DFT-r2SCAN run on Ga-Zn-O in the amorphous phase (Ga:Zn at. ratio 1:5), Zn atom (bonded to 4 O; 3.10 Å from the defect) at an O vacancy with one H 2.8 Å away (charge -1; as H on metal; the missing O was bonded to 1 Ga and 2 Zn; the metals nearest to the vacant site are Zn at 1.5 Å, Ga at 1.6 Å, Zn at 1.9 Å, Zn at 3.2 Å and Zn at 3.5 Å) (remark: such values missed their lab check; a learned potential made the glass; metals trap two of the electrons, and in HSE06 such forms are almost never as stable as charge +1) finished: quadrupole coupling C_Q of ⁶⁷Zn = -17.6 MHz, field-gradient asymmetry η = 0.67
LAK on r2SCAN geometries run on a-In–Ga–Zn–O with cation ratio In:Ga:Zn = 1:3:6, Zn atom (bonded to 4 O; 2.90 Å from the defect) at an O vacancy holding one H (charge +1; as H on metal; the missing O was bonded to 4 Zn; nearest metals Zn at 2.0 Å, Zn at 2.0 Å, Zn at 2.9 Å, Zn at 2.9 Å and Zn at 3.3 Å) (remark: such values missed their lab check; a learned potential made the glass; the sign means little, as η is near 1) finished: quadrupole coupling C_Q of ⁶⁷Zn = 24.3 MHz
DFT-r2SCAN run on a-In–Ga–Zn–O with cation ratio In:Ga:Zn = 2:1:3, Zn atom (bonded to 4 O; 3.21 Å from the defect) at an O vacancy (charge 0; the missing O was bonded to 3 In and 1 Zn; nearest metals In at 2.2 Å, In at 2.3 Å, Zn at 2.4 Å, Zn at 3.2 Å and Zn at 3.2 Å) (remark: such values missed their lab check; a learned potential made the glass; it may ionize in a larger cell; includes a lasting rearrangement of the glass; the sign means little, as η is near 1) finished: quadrupole coupling C_Q of ⁶⁷Zn = -12.8 MHz, field-gradient asymmetry η = 0.93
HSE06 on r2SCAN geometries run on In-Zn-O in the amorphous phase (In:Zn at. ratio 1:1), Zn atom (bonded to 4 O; 3.50 Å from the defect) at an O vacancy (charge 0; the missing O was bonded to 1 In and 2 Zn; nearest metals In at 1.2 Å, Zn at 1.8 Å, Zn at 1.8 Å, In at 3.4 Å and Zn at 3.5 Å) (remark: such values missed their lab check; a learned potential made the glass) finished: quadrupole coupling C_Q of ⁶⁷Zn = -9.0 MHz
DFT-r2SCAN run on amorphous Ga-Zn oxide (Ga:Zn = 1:1), Zn atom (bonded to 4 O at 1.92 to 2.01 Å), defect-free, quenched sample 7 (remark: such values missed their lab check; a learned potential made the glass) finished: quadrupole coupling C_Q of ⁶⁷Zn = 16.0 MHz, field-gradient asymmetry η = 0.64